Calculated properties

Compound  Space group  Theory  Elastic shear modulus [GPa]  Young's modulus E [GPa]  Poisson ratio (ν)  Crystal density [g/cm^3]  Bulk modulus −V(∂P/∂V) [GPa]  Universal anisotropy index A^U  expt.
Ge2AsTe3  Immm  r²SCAN+rVV10  22.4  59.6  0.33  6.52  59.7  3.7  -
Cu3Al  Immm  DFT (r2SCAN)  42.5  117  0.37  7.50  151  11  Cu3Al (bcc, Im-3m): Young's modulus 81.4 GPa (polycrystal, 873 K)